First-principles data

orthorhombic Tl2(HF2)F (Immm, #71) by r²SCAN+rVV10 -> hole effective mass along b 0.70 m_0, hole effective mass along the a axis 3.0 m_0